Calculations on FePtPdMn intermetallic (#119) with PBEsol yield a density of states within about 0.2 eV of the Fermi energy of 0.692 states/eV per atom, an average Fermi velocity of 3.017 10⁵ m/s, a spin polarization near EF of 41.50 % and a largest local magnetic moment (spin contribution) of 3.469 μB.
With PBEsol, we obtain for LaCo (P63/mmc) a density of states within about 0.2 eV of the Fermi energy of 0.692 states/eV per atom, an average Fermi velocity of 3.724 10⁵ m/s, a spin polarization near EF of 1.96 %, a largest local magnetic moment (spin contribution) of 0.689 μB, an E_MCA (positive: easy axis, negative: easy plane) of -0.260 meV/atom and a magnetocrystalline anisotropy energy density (positive for an easy axis) of -1.937 MJ/m³.
With HSE06+D3(BJ), we obtain for CdI2-type hafnium ditelluride (under uniaxial strain of +0.8% in the [11-20] direction) a density of states within about 0.2 eV of the Fermi energy of 0.074 states/eV per atom.
With PBEsol, we obtain for InPt5Pd2 intermetallic (#139) a density of states within about 0.2 eV of the Fermi energy of 1.130 states/eV per atom.
Calculations on yttrium scandium selenide (YScSe) (#129) (-1.6% isotropic strain within the (001) plane) with LAK yield a density of states within about 0.2 eV of the Fermi energy of 0.696 states/eV per atom.
Calculations on tungsten digermanide (#139) (-2.4% isotropic strain within the (110) plane) with PBEsol yield a density of states within about 0.2 eV of the Fermi energy of 0.228 states/eV per atom, an average Fermi velocity of 4.581 10⁵ m/s, an E_strained − E_unstrained of 28.20 meV/atom and an average in-plane stress (σxx + σyy)/2 (tensile > 0) of -13.39 GPa.
Calculations on PdHF6 (#12) (+1.5% isotropic strain within the (001) plane) with r2SCAN (remark: doubtful: the average over energy may be far from the value at the Fermi level itself, and can even change the other way) yield a density of states within about 0.2 eV of the Fermi energy of 0.677 states/eV per atom.
With PBEsol, we obtain for Cu3AsS3Se (#8) a density of states within about 0.2 eV of the Fermi energy of 0.225 states/eV per atom.
Calculations on a two-dimensional crystal of vanadium(III) oxychloride (in-plane εxx = εyy = +4.8%) with LDA yield a density of states within about 0.2 eV of the Fermi energy of 0.916 states/eV per atom, a spin polarization near EF of 99.82 %, a largest local magnetic moment (spin contribution) of 1.675 μB, an E_strained − E_unstrained of 43.89 meV/atom and an average in-plane stress σ2D (+ tensile, − compressive) of 7.075 N/m.
With MS-B86bl, we obtain for SrCu intermetallic (#194) a density of states within about 0.2 eV of the Fermi energy of 0.580 states/eV per atom.
With PBEsol, we obtain for CuNi2In intermetallic (#119) (using the PtNi2In cell parameters) a density of states within about 0.2 eV of the Fermi energy of 0.635 states/eV per atom, an average Fermi velocity of 4.590 10⁵ m/s and a largest local magnetic moment (spin contribution) of 0.000 μB.
Calculations on In2SnSTe2 (P3m1) (on the lattice of In2GeSTe2) with PBEsol yield a density of states within about 0.2 eV of the Fermi energy of 0.503 states/eV per atom.
With OFR2, we obtain for Mo4C3 (R-3m) a density of states within about 0.2 eV of the Fermi energy of 0.515 states/eV per atom.
Calculations on Ta6Te3S (Amm2) with HSE06+D3(BJ) (remark: doubtful) yield a density of states within about 0.2 eV of the Fermi energy of 0.496 states/eV per atom.
With LDA, we obtain for MgPt2Al intermetallic (#123) a density of states within about 0.2 eV of the Fermi energy of 0.302 states/eV per atom and an average Fermi velocity of 6.955 10⁵ m/s.
With HSE06, we obtain for indium aluminum oxide (In3AlO) (#221) (using the Sc3AlO cell parameters) a density of states within about 0.2 eV of the Fermi energy of 0.340 states/eV per atom.
Calculations on Sc4Ag2HgAl intermetallic (#166) with LDA yield a density of states within about 0.2 eV of the Fermi energy of 0.922 states/eV per atom.
With r2SCAN, we obtain for Ir8Pt intermetallic (#139) a density of states within about 0.2 eV of the Fermi energy of 0.958 states/eV per atom, a GH of 215.8 GPa, an aggregate Young's modulus Y (VRH) of 540.6 GPa, a second-order elastic constant C11 of 666.2 GPa, a second-order elastic constant C12 of 178.9 GPa and a second-order elastic constant C13 of 244.5 GPa.
With BLYP, we obtain for MoFeGa (I4mm) (remark: doubtful) a density of states within about 0.2 eV of the Fermi energy of 0.879 states/eV per atom and an average Fermi velocity of 2.603 10⁵ m/s.
Calculations on UNiGa5 intermetallic (#123) with LDA (remark: not the ground state) yield a density of states within about 0.2 eV of the Fermi energy of 1.023 states/eV per atom, a spin polarization near EF of 12.93 % and a largest local magnetic moment (spin contribution) of 0.188 μB.
Calculations on AuPd2CuSn2 intermetallic (#156) (uniaxial strain ∥ [1-100]: +1%, transverse dimensions constant) with r2SCAN+D3(BJ)+SOC yield a density of states within about 0.2 eV of the Fermi energy of 0.288 states/eV per atom, an E_strained − E_unstrained of 0.968 meV/atom and a σ (uniaxial, tension positive) of 1.830 GPa.
With PBEsol, we obtain for molybdenum aluminum silicide (Mo6AlSi) (#123) a density of states within about 0.2 eV of the Fermi energy of 0.840 states/eV per atom.
Calculations on molybdenum phosphide (#194) (+1% isotropic strain within the (0001) plane) with r2SCAN yield a density of states within about 0.2 eV of the Fermi energy of 0.406 states/eV per atom, an average Fermi velocity of 6.066 10⁵ m/s, an E_strained − E_unstrained of 3.019 meV/atom and an average in-plane stress (σxx + σyy)/2 (tensile > 0) of 3.555 GPa.
Calculations on CoNiAgCu intermetallic (#25) with PBEsol+SOC yield a density of states within about 0.2 eV of the Fermi energy of 1.123 states/eV per atom, a largest local magnetic moment (spin contribution) of 1.722 μB and a highest atom-resolved orbital moment mL in absolute value of 0.127 μB.
Calculations on manganese carbide (Mn2C) (#194) (using the Mn2N cell parameters) with HSE06 yield a density of states within about 0.2 eV of the Fermi energy of 0.380 states/eV per atom, a GH of 242.9 GPa, an aggregate Young's modulus Y (VRH) of 595.2 GPa, a second-order elastic constant C11 of 613.6 GPa, a second-order elastic constant C12 of 194.1 GPa and a second-order elastic constant C13 of 194.9 GPa.
With HSE06+D3(BJ), we obtain for Sn3TeS3Se2 (#156) a density of states within about 0.2 eV of the Fermi energy of 0.098 states/eV per atom.
Calculations on Ag2NiAu (P4/mmm) (at 1.5 GPa) with LDA (remark: doubtful: the average over energy may be far from the value at the Fermi level itself, and can even change the other way) yield a density of states within about 0.2 eV of the Fermi energy of 0.580 states/eV per atom.
Calculations on V5Mo3 intermetallic (#123) (under uniaxial strain of +2.4% in the [001] direction) with PBEsol yield a density of states within about 0.2 eV of the Fermi energy of 1.023 states/eV per atom, an E_strained − E_unstrained of 5.887 meV/atom and a σ (uniaxial, tension positive) of 5.802 GPa.
With LDA, we obtain for potassium technetium chloride (KTcCl6) (#166) a density of states within about 0.2 eV of the Fermi energy of 1.332 states/eV per atom.
With SCAN, we obtain for LaPd4Zn intermetallic (#65) a density of states within about 0.2 eV of the Fermi energy of 0.337 states/eV per atom.
With PBEsol, we obtain for beryllium cadmium lead arsenide (BeCdPb2As4) (#82) a density of states within about 0.2 eV of the Fermi energy of 0.090 states/eV per atom.
With LAK, we obtain for Rh4CuAl5 intermetallic (#123) (+2.4% isotropic strain within the (001) plane) (remark: doubtful) a density of states within about 0.2 eV of the Fermi energy of 0.299 states/eV per atom.